Formula; System; Theory; Remark; Cl 2p3/2 binding energy (referenced to the vacuum level of the adsorbate-free surface, calibrated to one measured line) [eV]
HfO2(-111) (monoclinic, clean surface); "Cl atom (in CH3Cl2Si; bonded to Si, and to Hf of the surface; one of 2 alike) of reacted SiMeCl3 (split into CH3Cl2Si (on Hf and O) and Cl (on Hf)), θ = 0.76 nm⁻²"; PBEsol ΔSCF on r²SCAN+rVV10 geometries; "its lab check passed, but had no case like this; other products may be lower"; 205.53